When Bi2S2Te (C2/m) (+1.5% uniaxial strain along [100], other dimensions held) is calculated with r2SCAN+D3(BJ), the strain-induced change in total energy is 1.646 meV atom⁻¹ and the uniaxial stress (tension positive) is 1.201 GPa.
When Co3Ni (Pm-3m) is calculated with HSE06, the cell volume per atom is 11.1 Å³/atom.
We ran PBEsol on NaLi2BiI6 (R3) ((0001) biaxial strain, ε = -1.5%) and found that its lowest optical-branch frequency at the BZ center (negative for an imaginary mode) is 37.06 cm-1, its ⟨ε∞⟩ is 5.294, its n∞ (orientational average) is 2.301 and its birefringence Δn (ne − no) is -0.048.
We ran PET-OMAD-S (machine-learned potential) on Zr2TiN (P63/mmc) and found that its C44 is 46.62 GPa, its Poisson's ratio (Voigt–Reuss–Hill average) is 0.283, its longitudinal acoustic velocity (polycrystalline average) is 5.819 km/s, its transverse elastic wave velocity in the polycrystal is 3.203 km/s and its Debye temperature ΘD from the average sound velocity is 418.7 K.